Calculated properties

According to r2SCAN+rVV10, fcc Ag (100) deposited on cubic BaZrO3 (100) (remark: this method failed a lab check: work of separation) has a separation work of 1.11 J m-2.